## gas-phase RhCl₃ + SiH(CH₃)₃ ligand-exchange product complex before dissociation into RhHCl₂ and SiCl(CH₃)₃, singlet spin state
ωB97X-D3(BJ) results
sum of Hirshfeld charges on the atoms of the first reactant: -0.24 e

## the reactant complex of the gas-phase protolysis RhCl3 + HBr → RhBrCl2 + HCl, singlet
ωB97X-D3(BJ) results
sum of Hirshfeld charges on the atoms of the first reactant: -0.21 e